DFT results

PBE+U+D3 gives Cu3NaOS (space group R3m) (remark: without LO-TO splitting) a highest-frequency Γ mode without LO–TO splitting of 545 cm-1.
GGA-PBEsol gives LiPtSi (space group F-43m) (+3% biaxial strain in the (001) plane) (remark: without LO-TO splitting) a highest-frequency Γ mode without LO–TO splitting of 453 cm-1.
r²SCAN+rVV10 gives PtTe2 (space group P-3m1) (remark: without LO-TO splitting) a highest-frequency Γ mode without LO–TO splitting of 169 cm-1.
PBE+D4 gives GaTlS2 (space group P-6m2) (remark: without LO-TO splitting) a highest-frequency Γ mode without LO–TO splitting of 349 cm-1.
GGA-PBEsol gives ZrHfCa2O6 (space group P4/mmm) (remark: without LO-TO splitting) a highest-frequency Γ mode without LO–TO splitting of 827 cm-1.
MEAM (force field) gives FeCo4Ni3 (space group P3m1) (remark: without LO-TO splitting) a highest-frequency Γ mode without LO–TO splitting of 302 cm-1.
MACE-MPA-0 (machine-learned potential) gives AlCuNiCo (space group P4mm) (remark: without LO-TO splitting) a highest-frequency Γ mode without LO–TO splitting of 296 cm-1.
MACE-MPA-0 (machine-learned potential) predicts that Ga3InP2Sb2 (space group Pm) (remark: without LO-TO splitting) has a highest-frequency Γ mode without LO–TO splitting of 312 cm-1.